amorphous indium gallium zinc oxide with an atomic ratio of In:Ga:Zn = 5:1:3, Ga atom (with a share of the trapped electrons; neighbours O at 1.87, 1.88 and 1.93 Å; nearest metal Zn at 2.46 Å; 1.42 Å from the defect) at an O vacancy (charge 0; the missing O was bonded to 1 In, 1 Ga and 1 Zn; nearest metals Ga at 1.4 Å, Zn at 1.6 Å, In at 2.1 Å, Zn at 3.3 Å and Zn at 3.4 Å) by HSE06 on r²SCAN geometries (remark: such values missed their lab check; a learned potential made the glass) => ⁷¹Ga C_Q 16.7 MHz, asymmetry parameter of the nuclear quadrupole interaction 0.74
reactant complex of the gas-phase reaction Hf(MeCp)2(CH3)2 + Si(OH)(CH3)(OSiH3)2 → Hf(OSi(CH3)(OSiH3)2)(MeCp)2(CH3) + CH4, singlet; second reactant: a molecular model of a silanol beside a methyl; surface modeled: a low-k organosilicate by ωB97X-D3(BJ) => entropy change from the isolated reactants at 298 K and 1 bar -206.2 J/(mol K), sum of Hirshfeld atomic charges Σq over the fragment from reactant 1 0.05 e
AlN(0001), with OH on three in four of the top Al atoms and H2O on the rest, after adsorbing 8.0 HCl per nm², 1.00 nm² cell by r²SCAN+rVV10 (remark: a rebuilt layer, which a real surface needn't reach; from a provisional projection; the polar slab has an unscreened field; the starting surface has a lower form) => ⟨ICOHP⟩ of intact N–Al back bonds, before modification, surface N sites taking up 1 added H -5.73 eV, avg. ICOHP (N–Al back bonds, intact), after modification, surface N bound to 1 added H -5.81 eV
step H$_2$* + I* → HI* + H* on Si-terminated HfSi(210) with axes ordered b < c < a by harmonic transition-state theory on rev-vdW-DF2 (remark: this method missed its lab check on barriers) => log10 k$_{fwd}$ (s⁻¹ per site, unit coverages) at 200 °C -1.9, log10 k$_{fwd}$ (s⁻¹ per site, unit coverages) at 300 °C 0.5, log10 k$_{fwd}$ (s⁻¹ per site, unit coverages) at 400 °C 2.2, lg(k$_{rev}$/s⁻¹) at 300 °C, site-normalised, unit coverages 11.0
initially adsorbate-free β-Si$_3$N$_4$(0001) surface in a rearranged configuration, carrying adsorbed Cl at 2.7/nm², 1.50 nm² cell by rev-vdW-DF2//r²SCAN+rVV10 (remark: a rebuilt layer, which a real surface needn't reach) => modification-induced vacuum level shift, measured against the potential deep inside the slab 0.21 eV
H_i in amorphous SnO$_2$, 156-atom sample no. 3, Fermi level at the conduction band minimum, against ½H2 by DD-PBE0 (remark: a learned potential made the glass; the activation energy is too high, to judge by measurements on In-Ga-Zn oxides) => E$_f$ + E$_m$ (lowest formation energy, long-range migration barrier), q = +1 -0.28 eV
NbAs (I4$_1$md), isolated 2.95 nm thick (001) slab, 20 atomic layers, unlike faces with the top one Nb-terminated, with 8.3 H atoms/nm² adsorbed in an ordered layer on the top face, 300 K, current along the more conductive in-plane <100> axis by PBEsol + non-self-consistent spin-orbit coupling on rescaled r²SCAN geometries (remark: not checked against measurements; functionals differ widely on its moments) => Sharvin conductance per width G$_{Sh}$/W at a Fermi-level offset of -0.2 eV 13.5 G₀/nm, Sharvin conductance per width G$_{Sh}$/W at a Fermi-level offset of -0.1 eV 12.5 G₀/nm, Sharvin conductance per width G$_{Sh}$/W at a Fermi-level offset of +0.1 eV 5.85 G₀/nm, Sharvin conductance per width G$_{Sh}$/W at a Fermi-level offset of +0.2 eV 4.83 G₀/nm
fluorine-terminated m-ZrO$_2$($\bar{1}$11) with a F surface density of 18.0 nm⁻², reaction Zr* + F* + H2(g) → ZrH* + HF(g) at a top Zr atom (originally bonded to 6 F; already out on the surface, 6.4 Å from its lattice site), in a rebuilt form of the surface, 1.33 nm² cell by r²SCAN+rVV10 (remark: not checked against measurements; includes a rearrangement of the surface; the surface has many rebuilt forms, and lower ones may exist; the surface is metastable, as it has a lower form) => reaction energy of ligand uptake 2.05 eV
α-cristobalite SiO2(101) with 4.9 single silanols per nm², etch step (*CH2)2(*O)SiF + HF(g) + H2O(g) → (*CH2)2SiF2 + *OH + H2O(g) (HF breaking the Si-O back bond, with H2O as the proton's relay; CH2 in place of two of the site's O neighbours), 1.63 nm² cell by rev-vdW-DF2//r²SCAN+rVV10 (remark: r2SCAN+rVV10 missed its lab check on barriers; a higher saddle may lie on the way; a lower path may exist; the saddle covers only a later part of the step) => reaction barrier measured from the adsorbed initial state 2.31 eV, energy of the transition state with respect to the infinitely separated reactants 0.99 eV
monoclinic HfO2 (P21/c), N on O's site next to interstitial Li, charge +1, spin 1/2, on the O site with 3 Hf at a mean 2.08 Å, about C1 symmetry, nucleus: Hf with 6 O at 2.05 to 2.24 Å and 1 N at 2.14 Å, 2.14 Å from the atom with the most spin by HSE (remark: this charge is never the stable one) => Voronoi spin population of the atom 0.004 electrons, d-projected spin magnetization within the atom's PAW sphere -0.001 electrons
amorphous La2Hf2O7, reaction La-O + HCl → La-Cl + H-O of one molecule with one La-O bond, at one 2.55 Å bond picked as typical, with the attacked La bonded to 8 O, and the leaving O to 1 Hf and 3 La at angles of 101°, 111° and 115° to the bond, in the product by r²SCAN+rVV10 (remark: a learned potential made the glass; other bonds change too; the molecule falls apart with no barrier; the attacked bond doesn't fully break) => internuclear distance r between the attacked lanthanum and the leaving oxygen 2.66 Å, La–Cl_mol distance at the attacked La 3.14 Å, distance d(Cl–H) between the molecule's Cl and the H being transferred 2.93 Å, distance between the leaving O and the transferred H 0.98 Å
non-crystalline In-Zn oxide of metal composition In:Zn = 1:2, 13 O atoms (those within 4 Å of the defect) at interstitial H (charge -1; as H on metal; nearest metals Zn at 1.7 Å, Zn at 1.7 Å, Zn at 2.6 Å, Zn at 2.7 Å and Zn at 2.9 Å) by r²SCAN (remark: not checked against measurements; a learned potential made the glass; usually not the lowest form at this charge; includes a lasting rearrangement of the glass; without the cell's charged background, about 0.2 eV higher per unit of positive charge) => average defect-induced change in the initial-state O 1s binding energy of the same atoms -0.08 eV
reaction Rh(hfac)(CO)2(g) + 5/2 H2(g) + 5 O2(g) → Rh(s) + 7 CO2(g) + 6 HF(g), hfac: hexafluoroacetylacetonate by r²SCAN+rVV10//rev-vdW-DF2 (remark: this method missed its lab check, putting depositions too far uphill) => electronic energy change of the reaction, ΔE -23.98 eV, reaction free energy ΔG(T = 200 °C, p$_i$ = 1 bar for each gas) -26.72 eV, reaction free energy ΔG(T = 300 °C, p$_i$ = 1 bar for each gas) -27.35 eV, reaction free energy ΔG(T = 400 °C, p$_i$ = 1 bar for each gas) -27.99 eV
Ru (P6$_3$/mmc), interstitial-interstitial H–N complex, 96-site supercell, 3.51 Å apart, sharing 1 host neighbour, H beside 6 Ru, N beside 6 Ru by r²SCAN (remark: not checked against measurements) => binding energy E$_b$ (positive values indicate an attractive interaction) -0.054 eV
zinc-blende CdTe, O substitutional on Te ($\mathrm{O_{Te}}$), with the pure elements as reservoirs by HSE (remark: not checked against measurements) => defect formation enthalpy with the Fermi energy at midgap 0.08 eV, q minimizing the formation energy E$_f$(q) at E$_F$ = E$_g$/2 above the VBM 0.00 e, charge-state 0 formation energy (E$_F$ at the VB maximum) 0.08 eV
Ga on Ta's site in amorphous TaB2, mean over sites by RPBE on r²SCAN geometries (remark: not checked against measurements; a learned potential made the glass; only 1 site gave a value; sites were chosen for an easy hop of the host's atom) => excess activation energy of vacancy-mediated hopping over Ta's own (hop barrier difference less vacancy binding) -2.00 eV